{"compound": "La2Ag4Ga3Sn", "space_group": "P-4m2", "method": "r2SCAN", "avg. Bader charge (La) [e]": 1.57, "avg. Bader charge (Ag) [e]": -0.67, "avg. Bader charge (Ga) [e]": -0.13, "avg. Bader charge (Sn) [e]": -0.07}
{"compound": "BaMnP2O7", "space_group": "P-1", "method": "r2SCAN+U", "5p orbital population per Ba atom (occupied states)": 6.0, "occupied Ba 5p band center relative to the valence band maximum [eV]": -11.13, "3d orbital population per Mn atom (occupied states)": 5.2, "occupied Mn 3d band center relative to the valence band maximum [eV]": -2.19, "3p orbital population per P atom (occupied states)": 1.1, "occupied P 3p band center relative to the valence band maximum [eV]": -6.20}
{"compound": "PtAg2Zn3", "space_group": "Cmmm", "method": "r2SCAN", "dip position in the reflection spectrum [nm]": 440, "reflectance at the dip minimum [%]": 32}
{"compound": "YVCo2Sb2", "space_group": "Pmn21", "method": "r2SCAN", "NN V–Co separation [angstrom]": 2.18, "NN Co–Sb separation [angstrom]": 2.46, "NN Y–Co separation [angstrom]": 2.74}
{"compound": "Mg2NiZn3", "space_group": "R-3m", "method": "r2SCAN", "bandwidth of hyperbolic dispersion [eV]": 0.00, "average interband ε₂ between 800 and 2500 nm": 37}
{"compound": "Au2SnTe", "space_group": "P21/m", "method": "r2SCAN+rVV10", "unscreened Drude plasma frequency ħω_p [eV]": 4.74, "minimum unscreened ħω_p over polarizations [eV]": 1.59, "lowest plasmon energy [eV]": 13.14, "plasmonic figure of merit −ε′/ε″ at 633 nm": 0.11, "absorptance averaged over the solar spectrum in the opaque limit [%]": 38, "daylight transmission at 10 nm thickness [%]": 21}
{"compound": "Na2TiWO6", "space_group": "P4mm", "method": "r2SCAN", "formation energy per atom [eV atom⁻¹]": -2.60}
{"compound": "NaCuF4", "space_group": "Cmc21", "method": "r2SCAN shifted to the HSE06 gap", "direct absorption edge (α = 1 μm⁻¹) [eV]": 3.63, "theoretical energy difference ΔE (absorption onset minus band gap) [eV]": 0.01, "direct absorption edge (α = 10 μm⁻¹) [eV]": 3.91, "α_dir(589 nm) [per μm]": 0.00, "ideal PCE at 0.5 μm absorber thickness (direct transitions only) [%]": 0.8}